First-principles data

We ran r²SCAN+rVV10 on the reaction Si-H + HBr → Si-Br + H2 of one molecule with one Si-H bond in amorphous SiC:H with a hydrogen content of 42 at.% (simulation cell Si40C44H60) (at one 1.48 Å bond picked as typical, with the attacked Si bonded to 1 H, 1 C and 2 Si, and the leaving H to 1 Si) (remark: this method missed its lab check on reaction energies; the glass is a bond-switching model; includes a lasting rearrangement of the glass) and found that its free energy of reaction (each gas at 1 bar, with the by-product removed to the gas, 25 °C) is 0.09 eV, its free energy of reaction (each gas at 1 bar, with the by-product removed to the gas, 400 °C) is 0.20 eV and its free energy of reaction (each gas at 1 bar, with the by-product removed to the gas, 900 °C) is 0.32 eV. When the reaction Si-O + H2 → Si-H + H-O of one molecule with one Si-O bond in densified amorphous SiO2 network (at one 1.61 Å bond picked as typical, with the attacked Si bonded to 4 O, and the leaving O to 2 Si at an angle of 142° to the bond) is calculated with r²SCAN+rVV10 (remark: this method missed its lab check on reaction energies; the glass is a bond-switching model), the free energy of reaction (each gas at 1 bar, 25 °C) is 2.30 eV, the free energy of reaction (each gas at 1 bar, 400 °C) is 2.78 eV and the free energy of reaction (each gas at 1 bar, 900 °C) is 3.42 eV. We ran r²SCAN+rVV10 on the reaction Sn-O + H2O → Sn-OH + H-O of one molecule with one Sn-O bond in vitreous ZnSnO3 (at one 2.02 Å bond picked for a low transition state, with the attacked Sn bonded to 5 O, and the leaving O to 1 Zn and 2 Sn at angles of 117° and 141° to the bond) (remark: this method missed its lab check on reaction energies; a learned potential made the glass; other bonds change too; the search is unsure in glasses with a metal; the energy may include a settling of the glass) and found that its free energy of reaction (each gas at 1 bar, 25 °C) is 0.52 eV, its free energy of reaction (each gas at 1 bar, 400 °C) is 1.17 eV and its free energy of reaction (each gas at 1 bar, 900 °C) is 2.02 eV. We ran r²SCAN+rVV10 on the reaction La-O + CH3OH → La-OCH3 + H-O of one molecule with one La-O bond in vitreous LaAlO3 (at one 2.33 Å bond picked as typical, with the attacked La bonded to 7 O, and the leaving O to 1 Al and 2 La at angles of 98° and 131° to the bond) (remark: this method missed its lab check on reaction energies; a learned potential made the glass; other bonds change too; the search is unsure in glasses with a metal; the attacked bond doesn't fully break; includes a lasting rearrangement of the glass) and found that its free energy of reaction (each gas at 1 bar, 25 °C) is 1.78 eV, its free energy of reaction (each gas at 1 bar, 400 °C) is 2.54 eV and its free energy of reaction (each gas at 1 bar, 900 °C) is 3.50 eV. When the reaction Ca-O + NH3 → Ca-NH2 + H-O of one molecule with one Ca-O bond in amorphous CaMgSi2O6 (at one 2.41 Å bond picked as typical, with the attacked Ca bonded to 7 O, and the leaving O to 1 Si and 3 Ca at angles of 98°, 101° and 161° to the bond) is calculated with r²SCAN+rVV10 (remark: this method missed its lab check on reaction energies; a learned potential made the glass; other bonds change too; the search is unsure in glasses with a metal; the attacked bond doesn't fully break; includes a lasting rearrangement of the glass), the free energy of reaction (each gas at 1 bar, 25 °C) is 1.87 eV, the free energy of reaction (each gas at 1 bar, 400 °C) is 2.48 eV and the free energy of reaction (each gas at 1 bar, 900 °C) is 3.26 eV. We ran r²SCAN+rVV10 on the reaction Sr-O + H2 → Sr-H + H-O of one molecule with one Sr-O bond in vitreous SrTiO3 (at one 2.54 Å bond picked for a low transition state, with the attacked Sr bonded to 7 O, and the leaving O to 1 Ti and 3 Sr at angles of 100°, 104° and 146° to the bond) (remark: this method missed its lab check on reaction energies; a learned potential made the glass; other bonds change too; the search is unsure in glasses with a metal; reducing the cations instead may be far more favourable; the attacked bond doesn't fully break) and found that its free energy of reaction (each gas at 1 bar, 25 °C) is 0.68 eV, its free energy of reaction (each gas at 1 bar, 400 °C) is 1.17 eV and its free energy of reaction (each gas at 1 bar, 900 °C) is 1.82 eV. We ran r²SCAN+rVV10 on the reaction Ta-O + HCl → Ta-Cl + H-O of one molecule with one Ta-O bond in amorphous Ta2O5 (at one 1.89 Å bond picked for a low transition state, with the attacked Ta bonded to 5 O, and the leaving O to 2 Ta at an angle of 160° to the bond) (remark: this method missed its lab check on reaction energies; a learned potential made the glass; the search is unsure in glasses with a metal; the attacked bond doesn't fully break) and found that its free energy of reaction (each gas at 1 bar, 25 °C) is 0.61 eV, its free energy of reaction (each gas at 1 bar, 400 °C) is 1.21 eV and its free energy of reaction (each gas at 1 bar, 900 °C) is 1.98 eV. When the reaction Hf-N + H2 → Hf-H + H-N of one molecule with one Hf-N bond in vitreous Hf2Si2O5N2 (at one 2.05 Å bond picked for a low transition state, with the attacked Hf bonded to 4 O and 1 N, and the leaving N to 1 Si and 2 Hf at angles of 99° and 122° to the bond) is calculated with r²SCAN+rVV10 (remark: this method missed its lab check on reaction energies; a learned potential made the glass; other bonds change too; the search is unsure in glasses with a metal; the attacked bond doesn't fully break), the free energy of reaction (each gas at 1 bar, 25 °C) is 0.62 eV, the free energy of reaction (each gas at 1 bar, 400 °C) is 1.14 eV and the free energy of reaction (each gas at 1 bar, 900 °C) is 1.84 eV. We ran r²SCAN+rVV10 on the reaction Ta-N + CH3OH → Ta-OCH3 + H-N of one molecule with one Ta-N bond in amorphous Ta3N5 (at one 2.09 Å bond picked as typical, with the attacked Ta bonded to 5 N, and the leaving N to 4 Ta at angles of 97°, 99° and 148° to the bond) (remark: this method missed its lab check on reaction energies; a learned potential made the glass; other bonds change too; the search is unsure in glasses with a metal; the molecule splits at another bond first; the attacked bond doesn't fully break) and found that its free energy of reaction (each gas at 1 bar, 25 °C) is 3.18 eV, its free energy of reaction (each gas at 1 bar, 400 °C) is 3.98 eV and its free energy of reaction (each gas at 1 bar, 900 °C) is 5.02 eV. We ran r²SCAN+rVV10 on the reaction Si-O + H2S → Si-SH + H-O of one molecule with one Si-O bond in vitreous Si2N2O (at one 1.63 Å bond picked for a low transition state, with the attacked Si bonded to 3 O and 1 N, and the leaving O to 2 Si at an angle of 122° to the bond) (remark: this method missed its lab check on reaction energies; a learned potential made the glass; the attacked bond doesn't fully break) and found that its free energy of reaction (each gas at 1 bar, 25 °C) is 0.92 eV, its free energy of reaction (each gas at 1 bar, 400 °C) is 1.55 eV and its free energy of reaction (each gas at 1 bar, 900 °C) is 2.35 eV. We ran r²SCAN+rVV10 on the reaction Zr-O + H2S → Zr-SH + H-O of one molecule with one Zr-O bond in vitreous ZrO2 (at one 2.13 Å bond picked as typical, with the attacked Zr bonded to 7 O, and the leaving O to 3 Zr at angles of 123° and 127° to the bond) (remark: this method missed its lab check on reaction energies; a learned potential made the glass; other bonds change too; the search is unsure in glasses with a metal; the molecule splits at another bond first; the attacked bond doesn't fully break) and found that its free energy of reaction (each gas at 1 bar, 25 °C) is 1.27 eV, its free energy of reaction (each gas at 1 bar, 400 °C) is 1.95 eV and its free energy of reaction (each gas at 1 bar, 900 °C) is 2.82 eV. When the reaction Si-O + CH3OH → Si-OCH3 + H-O of one molecule with one Si-O bond in vitreous Zn2SiO4 (at one 1.65 Å bond picked as typical, with the attacked Si bonded to 4 O, and the leaving O to 1 Si and 2 Zn at angles of 90° and 161° to the bond) is calculated with r²SCAN+rVV10 (remark: this method missed its lab check on reaction energies; a learned potential made the glass; other bonds change too; the search is unsure in glasses with a metal; the attacked bond doesn't fully break; includes a lasting rearrangement of the glass), the free energy of reaction (each gas at 1 bar, 25 °C) is 2.54 eV, the free energy of reaction (each gas at 1 bar, 400 °C) is 3.33 eV and the free energy of reaction (each gas at 1 bar, 900 °C) is 4.36 eV.